Simulation summary

* sphalerite ZnTe, Re_Zn center: r2SCAN+rVV10 distance from the Re atom to its nearest neighbour, Te (charge +1) 2.60 Å, displacement of the Re atom from the lattice site (charge +1) 0.05 Å, distance from the Re atom to its nearest neighbour, Te (charge 0) 2.59 Å, displacement of the Re atom from the lattice site (charge 0) 0.11 Å